Formula  Space group  System  Theory  Remark  Formation enthalpy [eV atom⁻¹]  measured
C15 LaPt₂  No. 227  -  r2SCAN meta-GGA  -  -1.17  -
ZnGeN₂  No. 187  -  PET-OMAD-S (machine-learned potential)  -  0.18  -
ordered PtGe₀.₂₅Si₀.₇₅  No. 31  -  revPBE  doubtful: it includes the strain energy of another functional's geometry  -0.55  -
Bi₄AsO₄Br  No. 12  -  DFT (PBE)  -  -0.91  -
LiPt2CuO6  R32  -  DFT (PBE)  -  -0.66  -
SrVP2  I4/mmm  -  DFT (PBEsol)  -  -0.80  -
BeTe  No. 216  -  DFT (PBE)  -  -0.24  -
SrPbRu₂O₆  No. 31  -  DFT (PBEsol)  doubtful: it includes the strain energy of another functional's geometry  -1.48  -
EuZrO₂Cl₂  No. 99  -  r2SCAN meta-GGA  doubtful: it includes the strain energy of another functional's geometry  -3.04  -
RuNiSi₄  No. 166  -  r2SCAN meta-GGA  doubtful: it includes the strain energy of another functional's geometry  -0.33  -
Pt₃TeSe₅  No. 157  -  DFT-LDA  doubtful: it includes the strain energy of another functional's geometry  -0.30  -
ZnSnN₂  No. 160  -  DFT (PBEsol)  -  0.04  -
B₂NAs  No. 160  -  PET-MAD-S 1.6 (machine-learned potential)  -  0.08  -
ordered Ga₀.₂Al₀.₈P  No. 44  -  PBE+D2  doubtful: it includes the strain energy of another functional's geometry  -0.59  -
ordered Ga₀.₈Al₀.₂P  No. 82  -  PET-MAD-S 1.6+D3(BJ) (machine-learned potential)  -  -0.56  -
Pb₂Ga₂Te₅  No. 164  -  rev-vdW-DF2  doubtful: it relaxed to a cell whose proportions differ from the given one's by over 8%  -0.22  -
Zr₃AlC₂ MAX phase  -  -  DFT (PBE)  -  -0.81  -
Sc₄PtZn  No. 12  -  DFT (PBEsol)  -  -0.53  -
ScTaO₄  No. 115  -  DFT (PBEsol)  -  -3.13  -
ScInAl₂O₆  No. 164  -  MACE-MPA-0 (machine-learned potential)  -  -2.91  -
Ba₂InCoO₅  No. 74  -  PBE+U  -  -2.34  -
ThAu₂  No. 191  -  DFT (PBEsol)  -  -0.74  -
CsRbSCl₆  No. 129  -  PET-MAD-S 1.6 (machine-learned potential)  -  -1.24  -
ordered Na₀.₅Li₀.₅Br  No. 123  -  PET-MAD-S 1.6 (machine-learned potential)  -  -1.85  -
Nb₂CrSi₆  No. 21  -  DFT (PBE)  -  -0.44  -
Hg4SSe2Te  P3m1  -  PET-OMAD-S (machine-learned potential)  -  -0.16  -
AgBiSe₂  No. 156  -  vdW-DF-C09  doubtful: it includes the strain energy of another functional's geometry  -0.05  AgBiSe2 (P-3m1): formation enthalpy = -94.1 kJ/mol, or -0.244 eV/atom (298 K, EMF)
Pb2SiGe3  Cm  -  DFT (PBEsol)  -  0.24  -
HfSe₂  No. 29  -  PBE+D3(BJ)  -  -1.18  -
ordered Mg₀.₅Cd₀.₂₅Zn₀.₂₅O  No. 156  P3m1 ordering, 30% unlike pairs  SevenNet-0 (machine-learned potential)  -  -1.92  -
Hf₃S₂Se₃Te  No. 156  -  rev-vdW-DF2  -  -1.45  -
ordered Zn₀.₅Mg₀.₅GaGe  No. 156  -  DFT (PBEsol)  -  0.03  -